Simulation summary

Crystal & Symmetry & Case & Theory & Remark & Result \\
\hline
BaAu2InBi & I-4m2 & - & r2SCAN & - & density of electronic states g(E) within roughly 0.4 eV on either side of the Fermi level 0.445 states/eV per atom \\
NbZn₆Zr & No. 123 & neutral zirconium vacancy, 32-atom cell & vdW-DF & - & density of electronic states g(E) within roughly 0.4 eV on either side of the Fermi level 0.601 states/eV per atom \\
Zr2Pt3PdSi4 & P-4m2 & neutral Si vacancy (site 2 of 3), 40-atom cell & HSE06 & - & density of electronic states g(E) within roughly 0.4 eV on either side of the Fermi level 0.338 states/eV per atom \\
CaInN & No. 129 & - & AM05 & - & density of electronic states g(E) within roughly 0.4 eV on either side of the Fermi level 0.112 states/eV per atom \\
Ge₃La & No. 166 & neutral interstitial helium atom, 48-atom cell & AM05 & - & density of electronic states g(E) within roughly 0.4 eV on either side of the Fermi level 0.478 states/eV per atom \\
Li2BeSn & F-43m & - & PBEsol & - & density of electronic states g(E) within roughly 0.4 eV on either side of the Fermi level 0.055 states/eV per atom \\
CdCu₂SeSnTe₃ & No. 8 & cobalt incorporated on the copper sublattice, 1 in 8 & PBEsol & - & density of electronic states g(E) within roughly 0.4 eV on either side of the Fermi level 0.214 states/eV per atom; spin polarization near the Fermi level -34.34 %; total magnetic moment per cell 2.091 μB; largest atomic spin magnetic moment 1.609 μB \\
GaMgO₄V & No. 74 & nickel incorporated on the vanadium sublattice, 1 in 4 & PBEsol & - & density of electronic states g(E) within roughly 0.4 eV on either side of the Fermi level 0.328 states/eV per atom; spin polarization near the Fermi level 87.28 %; total magnetic moment per cell 6.995 μB; largest atomic spin magnetic moment 1.524 μB \\
Cu3Au-type Pt₃Sn & - & silver incorporated on the tin sublattice, 1 in 8 & vdW-DF2 & - & density of electronic states g(E) within roughly 0.4 eV on either side of the Fermi level 0.586 states/eV per atom \\
Au₅Sb₃ & No. 25 & neutral antimony vacancy (site 1 of 3), 32-atom cell & TM & - & density of electronic states g(E) within roughly 0.4 eV on either side of the Fermi level 0.402 states/eV per atom \\
CoPdSi & No. 129 & germanium incorporated on the silicon sublattice, 1 in 8 & PBEsol & - & density of electronic states g(E) within roughly 0.4 eV on either side of the Fermi level 0.887 states/eV per atom \\
Ra2CaPtO6 & Fm-3m & - & r2SCAN & - & density of electronic states g(E) within roughly 0.4 eV on either side of the Fermi level 0.653 states/eV per atom \\
Pt₇Sc & No. 225 & neutral platinum vacancy (next to 12 Pt), 32-atom cell & r2SCAN & - & density of electronic states g(E) within roughly 0.4 eV on either side of the Fermi level 0.968 states/eV per atom \\
ordered In₀.₇₅Ga₀.₂₅Se & No. 221 & - & GAM & - & density of electronic states g(E) within roughly 0.4 eV on either side of the Fermi level 0.484 states/eV per atom; largest normal-mode wavenumber at the simulation cell's Brillouin-zone center 108.0 cm-1 \\
Ag₅Al₂ & No. 2 & gallium incorporated on the aluminum sublattice, 1 in 8 & PBEsol & - & density of electronic states g(E) within roughly 0.4 eV on either side of the Fermi level 0.276 states/eV per atom \\
Ti2Pt3Cu3 & R32 & Pd substituting for Pt, 1 in 12 & PBEsol & - & density of electronic states g(E) within roughly 0.4 eV on either side of the Fermi level 0.407 states/eV per atom \\
InPd₃ & No. 221 & tin incorporated on the indium sublattice, 1 in 8 & HSE12s & - & density of electronic states g(E) within roughly 0.4 eV on either side of the Fermi level 0.446 states/eV per atom \\
IrLa₄PdTe₂ & No. 10 & - & r2SCAN & - & density of electronic states g(E) within roughly 0.4 eV on either side of the Fermi level 0.617 states/eV per atom \\
MoIr6Ga & P4/mmm & - & HSE06 & - & density of electronic states g(E) within roughly 0.4 eV on either side of the Fermi level 0.416 states/eV per atom; VRH shear modulus G 195.6 GPa; Young's modulus (Voigt–Reuss–Hill average) 493.0 GPa; C11 636.6 GPa; C12 143.4 GPa; C13 238.0 GPa \\
BiHf₂SbTi₂ & No. 107 & indium incorporated on the antimony sublattice, 1 in 5 & r2SCAN & - & density of electronic states g(E) within roughly 0.4 eV on either side of the Fermi level 0.645 states/eV per atom \\
Fe5Sn7 & I4mm & In substituting for Sn (site 1 of 3), 1 in 21 & rMS-RPBEl & - & density of electronic states g(E) within roughly 0.4 eV on either side of the Fermi level 0.604 states/eV per atom; spin polarization near the Fermi level -18.81 %; total magnetic moment per cell 33.96 μB; largest atomic spin magnetic moment 2.473 μB \\
Se₈Ti₅ & No. 12 & neutral interstitial boron atom, 26-atom cell & r2SCAN & - & density of electronic states g(E) within roughly 0.4 eV on either side of the Fermi level 0.608 states/eV per atom \\
AgScZn₂ & No. 225 & neutral silver vacancy, 32-atom cell & HSE06 & - & density of electronic states g(E) within roughly 0.4 eV on either side of the Fermi level 0.353 states/eV per atom \\
CdCu₂Yb₅ & No. 140 & neutral ytterbium vacancy (14-fold site), 32-atom cell & r2SCAN & doubtful: the average over energy may be far from the value at the Fermi level itself, and can even change the other way & density of electronic states g(E) within roughly 0.4 eV on either side of the Fermi level 6.642 states/eV per atom \\